1. HfSiO4 (I41/amd), Ti on Hf's site next to interstitial H, charge +1: DFT-r2SCAN Bader charge of one O atom 1.3 Å from the defect center -1.46 e, Bader charge of one O atom 1.8 Å from the defect center -1.45 e, Bader charge of one O atom 1.9 Å from the defect center -1.45 e, Bader charge of one O atom 2.2 Å from the defect center -1.46 e, Bader charge of one O atom 2.5 Å from the defect center -1.44 e, Bader charge of one O atom 2.8 Å from the defect center -1.42 e
2. monoclinic hafnium(IV) oxide (P2$_1$/c), scandium–zirconium complex (Sc$_\text{Hf}$–Zr$_\text{Hf}$), charge -1, atom: O with 1 Zr at 2.02 Å, 1 Sc at 2.07 Å and 1 Hf at 2.10 Å, 2.0 Å from the defect: DFT-r2SCAN ground-state Bader charge of O -1.29 e, shift in the QTAIM atomic charge of O from its value in the defect-free crystal 0.00 e
3. (101) face of alpha-cristobalite SiO$_2$ carrying 4.9 hydroxyls per square nanometre as single silanols, O atom (in C5H5O3Ru; bonded to 2 O) of the adsorbed product of the step O-Ru(C5H5)* + O3 → O-Ru(C5H5O3)* (earlier: RuCp2 binds at O-H and loses Cp as CpH), adsorbate coverage of 0.61 per nm²: r²SCAN on r²SCAN+rVV10 geometries (remark: the product may have lower forms; less sure, as electrons probably drifted into a level that the hole pulls down) Bader charge of O with the core hole (hole charge included) 0.03 e, number of electrons gained by the adsorbate on core-hole formation from Bader analysis, which overestimates the charge transfer 0.14
4. m-zirconium(IV) oxide, scandium–vacancy complex (Sc$_\text{Zr}$–V$_\text{O}$), net charge +1, at the O lattice position having 3 Zr atoms 2.05 to 2.16 Å away: DFT-r2SCAN Bader charge of one O atom 3.0 Å from the defect center -1.34 e, 2-atom average of the O net atomic charge (Bader) at 3.1 Å from the defect center -1.33 e, Bader charge of one O atom 3.2 Å from the defect center -1.31 e, 2-atom average of the O net atomic charge (Bader) at 3.3 Å from the defect center -1.37 e, Bader charge of one Zr atom 3.3 Å from the defect center 2.62 e, Bader charge of one Zr atom 3.8 Å from the defect center 2.67 e
5. a-Si$_3$N$_4$ surface at coverages of 4.3 nm⁻² for NH$_2$ and 4.3 nm⁻² for NH, O atom (in a molecule with no bond to the surface; bonded to H and C; donating an H bond to O) of intact adsorbed hexafluoroacetylacetone (enol), adsorbate coverage of 0.86 per nm²: r²SCAN on r²SCAN+rVV10 geometries (remark: one small patch, and a learned potential made the glass; the surface is metastable, as it has a lower form; at best metastable, as a reacted form is lower; less sure, as electrons probably drifted into a level that the hole pulls down; a charge-transfer final state, so the main line may lie higher) Bader charge of O with the core hole (hole charge included) -0.80 e, number of electrons gained by the adsorbate on core-hole formation from Bader analysis, which overestimates the charge transfer 0.44
6. hydroxylated β-Ga$_2$O$_3$(010) surface with 5.8 terminal and 5.8 bridging OH groups per nm², O atom (bonded to C, and to Ga of the surface; accepting an H bond from O) of intact adsorbed HCOOH, adsorbate coverage of 0.73 per nm²: r²SCAN on r²SCAN+rVV10 geometries (remark: partly dissociated, with a bond stretched by over 18%; at best metastable, as a reacted form is lower) ground-state Bader charge of O -1.25 e, Bader charge of O with the core hole (hole charge included) -0.73 e, number of electrons gained by the adsorbate on core-hole formation from Bader analysis, which overestimates the charge transfer 0.19
7. bare TiN(100), O atom (in CH3O; bonded to C, and to Ti of the surface) of the adsorbed product of the step MeOH → OMe* + H* (MeOH dissociates at a bond to H), coverage 0.86 per nm²: r²SCAN on r²SCAN+rVV10 geometries (remark: the program warned about the relaxation's electronic state; the product may have lower forms) ground-state Bader charge of O -1.15 e, Bader charge of O with the core hole (hole charge included) -0.71 e, number of electrons gained by the adsorbate on core-hole formation from Bader analysis, which overestimates the charge transfer 0.41
8. bixbyite diindium trioxide, gallium–titanium complex (Ga$_\text{In}$–Ti$_\text{In}$), net charge +1, at the In lattice position having 6 O atoms 2.13 to 2.23 Å away: DFT-r2SCAN Bader charge of one O atom 3.6 Å from the defect center -1.27 e, Bader charge of one In atom 3.8 Å from the defect center 1.93 e, Bader charge of one O atom 3.8 Å from the defect center -1.28 e, Bader charge of one O atom 3.9 Å from the defect center -1.29 e, Bader charge of one O atom 4.0 Å from the defect center -1.29 e, Bader charge of one In atom 4.6 Å from the defect center 1.94 e
9. hydroxylated h-La$_2$O$_3$(0001) with 10.0 OH nm⁻², surface O atom (bonded to 2 La, and to Ti of the adsorbate; 0.1 Å below the adsorbate-free surface's top heavy atom) beside the adsorbed product of the step O-H* + Ti(NMe2)4 → O-Ti(NMe2)3* + HNMe2, adsorbate coverage of 0.83 per nm²: r²SCAN on r²SCAN+rVV10 geometries (remark: one of several forms of this termination; the surface is metastable, as it has a lower form; the product may have lower forms; a little less sure, as it converged slowly) Bader charge of O with the core hole (hole charge included) -0.77 e
10. pristine (0001) facet of α-phase Al$_2$O$_3$, surface O atom (bonded to 5 Al; 2.2 Å below the adsorbate-free surface's top heavy atom; one of 2 alike) beside the adsorbed product of the step SiH3* → SiH2* + H* (earlier: SiH3(NiPr2) dissociates at its bond to NiPr2), adsorbate coverage of 0.73 per nm²: r²SCAN on r²SCAN+rVV10 geometries (remark: the product may have lower forms) ground-state Bader charge of O -1.70 e, Bader charge of O with the core hole (hole charge included) -0.99 e, CLS_max − CLS_min for O 1s over like atoms (initial state) 0.27 eV
11. hafnium zirconate (Pc), lanthanum–vacancy complex (La$_\text{Zr}$–V$_\text{O}$), polar orthorhombic polymorph, (001) planes occupied alternately by hafnium and zirconium, defect of net charge +1 at the oxygen position 2.04 to 2.16 Å from 2 Zr and 2.13 Å from 1 Hf: DFT-r2SCAN Bader charge of one O atom 3.7 Å from the defect center -1.35 e, 2-atom average of the O net atomic charge (Bader) at 4.8 Å from the defect center -1.33 e, Bader charge of one O atom 4.9 Å from the defect center -1.32 e, Bader charge of one Hf atom 5.3 Å from the defect center 2.66 e
12. cubic Y2O3 (Ia-3), Zr on Y's site next to a vacancy of Y, charge -2, on the Y site with 6 O at 2.28 Å and the Y site with 6 O at 2.25 to 2.33 Å, atom: O with 1 Zr at 2.08 Å and 2 Y at 2.18 to 2.19 Å, 2.1 Å from the defect: DFT-r2SCAN ground-state Bader charge of O -1.39 e, shift in the QTAIM atomic charge of O from its value in the defect-free crystal 0.08 e
13. rutile GeO2 (P42/mnm), Ni on Ge's site, charge 0: DFT-r2SCAN 6-atom average of the O net atomic charge (Bader) at 1.9 Å from the defect center -1.13 e, 2-atom average of the Ge net atomic charge (Bader) at 2.9 Å from the defect center 2.58 e, 4-atom average of the O net atomic charge (Bader) at 3.4 Å from the defect center -1.29 e, 3-atom average of the Ge net atomic charge (Bader) at 3.4 Å from the defect center 2.58 e
14. cubic boron nitride (F$\bar{4}$3m), beryllium–oxygen complex (Be$_\text{B}$–O$_\text{N}$), charge 0, atom: O with 3 B at 1.60 Å and 1 Be at 1.70 Å, part of the defect: DFT-r2SCAN ground-state Bader charge of O -1.61 e
15. fluorinated wurtzite ZnO(10$\bar{1}$0) (F coverage 11.9 nm⁻²), O atom (bonded to Mo, and to Zn of the surface; one of 2 alike) of intact adsorbed MoO2Cl2, adsorbate coverage of 0.75 per nm²: r²SCAN on r²SCAN+rVV10 geometries (remark: the surface is metastable, as it has a lower form; partly dissociated, with a bond stretched by over 18%; at best metastable, as a reacted form is lower; a bond of the surface opens) ground-state Bader charge of O -0.90 e, Bader charge of O with the core hole (hole charge included) -0.61 e, number of electrons gained by the adsorbate on core-hole formation from Bader analysis, which overestimates the charge transfer 0.39, CLS_max − CLS_min for O 1s over like atoms (initial state) 0.13 eV
16. tetragonal SrTiO3 (I4/mcm), Sc on Ti's site next to Sc on Ti's site, charge 0: DFT-r2SCAN Bader charge of one O atom 0.5 Å from the defect center -1.40 e, Bader charge of one O atom 2.6 Å from the defect center -1.33 e, Bader charge of one O atom 2.7 Å from the defect center -1.32 e, 2-atom average of the O net atomic charge (Bader) at 2.8 Å from the defect center -1.33 e, Bader charge of one Sr atom 2.8 Å from the defect center 1.61 e, 2-atom average of the O net atomic charge (Bader) at 2.9 Å from the defect center -1.33 e
17. hydroxylated (001) face of anatase-phase TiO$_2$ bearing 4.7 terminal OH groups per square nanometer, surface O atom (bonded to H and Ti, and to Ti of the adsorbate; donating an H bond to O; 0.1 Å above the adsorbate-free surface's top heavy atom) beside reacted Ti(NMe2)4 (turned into C8H25N4Ti (with H from the slab, on O)), adsorbate coverage of 0.78 per nm²: r²SCAN on r²SCAN+rVV10 geometries (remark: the real surface's full reconstruction is left out; other products may be lower) ground-state Bader charge of O -1.27 e, Bader charge of O with the core hole (hole charge included) -0.79 e
18. bare Cu$_2$O(111) surface, O atom (bonded to C; accepting an H bond from O) of intact adsorbed hexafluoroacetylacetone (enol), adsorbate coverage of 0.81 per nm²: r²SCAN on r²SCAN+rVV10 geometries (remark: another termination may be more stable; the surface is metastable, as it has a lower form; includes a rearrangement of the slab; at best metastable, as a reacted form is lower) ground-state Bader charge of O -1.16 e
19. bare Pt(111), O atom (in C5MoO5; bonded to C; O-C 1.16 Å; one of 3 alike) of reacted Mo(CO)6 (split into C5MoO5 (on Pt) and CO (on Pt)), coverage 0.94 per nm²: r²SCAN on r²SCAN+rVV10 geometries (remark: other products may be lower) ground-state Bader charge of O -1.12 e, Bader charge of O with the core hole (hole charge included) -0.73 e, number of electrons gained by the adsorbate on core-hole formation from Bader analysis, which overestimates the charge transfer 0.85, CLS_max − CLS_min for O 1s over like atoms (initial state) 0.06 eV
20. zircon-type ZrSiO$_4$, lanthanum–hydrogen complex (La$_\text{Zr}$–H$_\text{i}$), in the q = 0 charge state: DFT-r2SCAN Bader charge of one O atom 3.1 Å from the defect center -1.50 e, Bader charge of one O atom 3.2 Å from the defect center -1.49 e, Bader charge of one O atom 3.3 Å from the defect center -1.50 e, Bader charge of one O atom 3.4 Å from the defect center -1.49 e, Bader charge of one O atom 3.6 Å from the defect center -1.49 e, Bader charge of one O atom 3.8 Å from the defect center -1.50 e